Calculated properties

Crystal; System; Theory; Remark; Initial-state O 1s binding-energy shift (relative to its element's mean in the defect-free film) [eV]; Initial-state O 1s binding-energy shift (relative to the same atom without the defect) [eV]
amorphous InGaZnO4 of low density (5.24 g/cm³); "O atom (bonded to 1 In, 1 Ga and 1 Zn; 3.76 Å from the defect) at an O vacancy (charge +2; the missing O was bonded to 1 Ga and 2 Zn; nearest metals Zn at 1.9 Å, Zn at 2.0 Å, Ga at 2.2 Å, Zn at 3.3 Å and Ga at 3.5 Å)"; r2SCAN; "not checked against measurements; a learned potential made the glass; without the cell's charged background, about 0.2 eV higher per unit of positive charge; with the core hole its sign may differ"; -0.36; -0.19